First-principles data

Compound, Case, Method, Remark, Shortest d(Si–Si) [Å], Shortest Si–Ru distance [Å], Shortest Si–O distance [Å], Shortest d(Ru–Ru) [Å], Shortest Ru–O distance [Å], Shortest d(O–O) [Å]
structurally amorphous Ru₃₆Si₂₄O₄₀, prepared by the melt-quenching technique, DFT (PBEsol), "its elements have begun to separate, so it may depend on the cell's size; a learned potential made the glass", 2.33, 2.26, 1.59, 2.25, 1.85, 2.37